Computed values

crystal, symmetry, case, theory, remark, result
tetragonal zircon VBiO₄, "I4₁/amd, tetragonal", "Li(V), 12.5% Li-doped", HSE06, -, lattice constant a 7.293 Å; lattice constant c 6.471 Å; mean distance from the doped site to its 4 nearest neighbours 1.951 Å; change in volume per atom 0.435 %
BeSe, -, "As substituting for Se in a sheet, 12.5% As", PBEsol, doubtful, work function 5.38 eV
FeCoGaSi, F-43m, -, PET-OMat-S (machine-learned potential), -, volume 11.2 Å³ per atom
Nb₂TaP₃, "Cm, monoclinic", "neutral Nb(Ta) (site 2 of 2), 48-atom supercell, referenced to the pure elements", PBEsol, doubtful: it relaxed to a cell whose proportions differ from the given one's by over 8%, formation energy -0.15 eV
Pt₄VS₃Se₇, "Cm, monoclinic", "2D slab, 2 monolayers", r2SCAN+D3(BJ), -, largest spin moment on one atom 1.377 μB; density of states within about 0.2 eV of the Fermi level 0.120 states/eV per atom; spin polarisation near the Fermi level 48.99 %
Pd₅LaCaP₂, "P4/mmm, tetragonal", "Y(La), 1 in every 4 substituted", r2SCAN+SOC, -, density of states within about 0.4 eV of the Fermi level 0.229 states/eV per atom
stannite SnCdCu₂S₄, "I4̄2m, tetragonal", "Pt(Cd), 1 in every 4 substituted", LDA, doubtful, net spin moment of the cell 0.005 μB
Nb₂TaCN₂, "P3m1, trigonal", -, r²SCAN, -, lattice constant a 3.002 Å; lattice constant c 16.59 Å